Computed values

titanium(III) nitride (space group Fm-3m), sheared along [110] on (001), cell otherwise free to relax
functional: DFT-r2SCAN
distance between the Ti-N neighbours that the load stretches most (at 0% shear strain): 2.116 Å
distance between the Ti-N neighbours that the load stretches most (at 1.4% shear strain): 2.116 Å
distance between the Ti-N neighbours that the load stretches most (at 3.5% shear strain): 2.118 Å
distance between the Ti-N neighbours that the load stretches most (at 7% shear strain): 2.124 Å
distance between the Ti-N neighbours that the load stretches most (at 10.5% shear strain): 2.134 Å
distance between the Ti-N neighbours that the load stretches most (at 14% shear strain): 2.150 Å